Computed values

r2SCAN gives Pd6GaSn2 (P-62m) a G of 35.1 GPa, a Young modulus of 97.4 GPa, a Poisson's ratio of 0.39, a ρ<sub>calc</sub> of 10.7 g/cm^3, a bulk modulus (K) of 136 GPa and an A^U of 3.0.
r2SCAN gives KPO<sub>2</sub>NH (R-3, no. 148) a G of 19.5 GPa, a Young modulus of 49.5 GPa, a Poisson's ratio of 0.27, a ρ<sub>calc</sub> of 2.49 g/cm^3, a bulk modulus (K) of 35.6 GPa and an A^U of 0.08.
r2SCAN+rVV10 predicts that Y<sub>2</sub>ScZrSb<sub>4</sub> (P2/m, no. 10) has a G of 44.8 GPa, a Young modulus of 112 GPa, a Poisson's ratio of 0.25, a ρ<sub>calc</sub> of 6.15 g/cm^3, a bulk modulus (K) of 75.7 GPa and an A^U of 1.3.
r2SCAN predicts that Zr<sub>4</sub>RhGa (I422, no. 97) has a G of 38.0 GPa, a Young modulus of 104 GPa, a Poisson's ratio of 0.36, a ρ<sub>calc</sub> of 7.47 g/cm^3, a bulk modulus (K) of 125 GPa and an A^U of 0.62.
r2SCAN gives HfTiMn<sub>2</sub>Ir<sub>2</sub>Al<sub>2</sub> (P-4m2, no. 115) a G of 67.8 GPa, a Young modulus of 179 GPa, a Poisson's ratio of 0.32, a ρ<sub>calc</sub> of 10.6 g/cm^3, a bulk modulus (K) of 164 GPa and an A^U of 2.7.
r2SCAN gives Y3MgPd2CuAl2 (Amm2) a G of 35.6 GPa, a Young modulus of 94.1 GPa, a Poisson's ratio of 0.32, a ρ<sub>calc</sub> of 5.68 g/cm^3, a bulk modulus (K) of 87.1 GPa and an A^U of 0.89.
r2SCAN predicts that Ag<sub>2</sub>Sc<sub>2</sub>ZrS<sub>6</sub> (P-31m, no. 162) has a G of 20.8 GPa, a Young modulus of 56.4 GPa, a Poisson's ratio of 0.36, a ρ<sub>calc</sub> of 4.31 g/cm^3, a bulk modulus (K) of 64.7 GPa and an A^U of 5.5.
r2SCAN gives Ca2Pt2GaGe3 (Cm) a G of 34.7 GPa, a Young modulus of 88.7 GPa, a Poisson's ratio of 0.28, a ρ<sub>calc</sub> of 8.28 g/cm^3, a bulk modulus (K) of 51.9 GPa and an A^U of 2.5.
r2SCAN+rVV10 gives Nb<sub>3</sub>MoSeS<sub>7</sub> (R3m, no. 160) a G of 30.8 GPa, a Young modulus of 77.6 GPa, a Poisson's ratio of 0.26, a ρ<sub>calc</sub> of 4.80 g/cm^3, a bulk modulus (K) of 39.7 GPa and an A^U of 4.4.
r2SCAN+U gives NaMnFe<sub>2</sub>(PO<sub>4</sub>)<sub>3</sub> (C2/c, no. 15) a G of 51.2 GPa, a Young modulus of 132 GPa, a Poisson's ratio of 0.29, a ρ<sub>calc</sub> of 3.58 g/cm^3, a bulk modulus (K) of 102 GPa and an A^U of 0.44. Experiment gives it a density of 3.62 g/cm³ (alluaudite, calculated from X-ray cell).
r2SCAN gives Cs<sub>2</sub>H<sub>2</sub>SiP<sub>4</sub>O<sub>14</sub> (P-1, no. 2) a G of 11.8 GPa, a Young modulus of 30.5 GPa, a Poisson's ratio of 0.29, a ρ<sub>calc</sub> of 3.18 g/cm^3, a bulk modulus (K) of 21.3 GPa and an A^U of 2.4.
r2SCAN gives Hf<sub>2</sub>AuGa<sub>3</sub> (Cm, no. 8) a G of 50.1 GPa, a Young modulus of 134 GPa, a Poisson's ratio of 0.33, a ρ<sub>calc</sub> of 12.1 g/cm^3, a bulk modulus (K) of 132 GPa and an A^U of 2.2.